reaction AlH3(N(CH3)3)* → AlH3* + N(CH3)3* on Al/Cu-terminated η2-CuAl(001) (axes b < c < a) / r²SCAN+rVV10//rev-vdW-DF2 (remark: this method puts whole depositions too far uphill) / reaction energy (each species adsorbed separately): 0.23 eV
surface step CH2CHCCCHCHC* + O* → CHCHCCCHCHC* + OH* on the (100) face of iridium / RPBE//rev-vdW-DF2 (remark: not checked against measurements) / reaction energy (each species adsorbed separately): -0.27 eV
scission of surface-bound CH2C(O)CHC(C)O into surface-bound CH2C(O)CHCO and a carbon adatom on Rh(100) / rev-vdW-DF2 (remark: not checked against measurements) / reaction energy (each species adsorbed separately): -1.03 eV
cleavage of H from cyclo[CCHCHCHCH]*, yielding cyclo[CCCHCHCH]* and H*, on the (101) facet of Al/Cu-terminated θ-CuAl2 / r²SCAN+rVV10//rev-vdW-DF2 (remark: not checked against measurements) / reaction energy (each species adsorbed separately): 0.05 eV
O abstraction from HCOOH* to give CHOH* and O* on Ru(10-15) bearing 1.8 PhEt per nm², 1.69 nm² cell, PhEt: ethylbenzene / optB88-vdW//rev-vdW-DF2 (remark: not checked against measurements; an adsorbed state may be short-lived) / reaction energy (each species adsorbed separately): -0.69 eV
CHCC* → CCC* + H* on Al/Ru-terminated RuAl(110) / r²SCAN+rVV10//rev-vdW-DF2 (remark: not checked against measurements; the slab's lower magnetic state isn't used) / reaction energy (each species adsorbed separately): 0.06 eV